DFT results

VAu6Cu (space group No. 47), neutral point defect v_{Au} (site 2 of 4), 32-atom cell / HSE06 / D(E) averaged from about 0.4 eV below to about 0.4 eV above EF: 0.319 states/eV per atom / net spin magnetisation per cell: 0.000 Bohr magnetons / largest atomic spin magnetic moment: 2.688 Bohr magnetons
ScSb3Se6 (space group No. 1), neutral point defect Sc_{Sb} (site 3 of 3), 30-atom cell / CAM-B3LYP / calculated largest energy gap near the Fermi level: 2.937 eV / calculated HOMO-LUMO gap: 2.937 eV
Hf6FeTe2 (space group No. 157) / PBEsol / D(E) averaged from about 0.4 eV below to about 0.4 eV above EF: 0.700 states/eV per atom
ScZnGaAl (space group No. 47), neutral point defect V_{Sc}, 32-atom cell / r2SCAN+rVV10 / D(E) averaged from about 0.4 eV below to about 0.4 eV above EF: 0.350 states/eV per atom
Mn2FeSi (space group No. 139), neutral point defect V_{Mn} (next to 4 Fe and 4 Mn), 32-atom cell / r2SCAN-L / D(E) averaged from about 0.4 eV below to about 0.4 eV above EF: 0.958 states/eV per atom / spin polarisation of the electronic states near the Fermi level: 8.49 % / net spin magnetisation per cell: 51.17 Bohr magnetons / largest atomic spin magnetic moment: 2.988 Bohr magnetons
BaPt4Si4 (space group No. 87) / BLYP / D(E) averaged from about 0.2 eV below to about 0.2 eV above EF: 0.276 states/eV per atom
MoRh2Cu (space group I4/mmm) / MACE-MPA-0 (machine-learned potential) / lowest optical phonon frequency at Γ (imaginary shown as negative): 140.7 cm^-1
ScPd5Ag2(1 0 0) surface (space group No. 139), 9.9 Å film / MACE-MPA-0 (machine-learned potential) / surface energy: 1.33 J m⁻²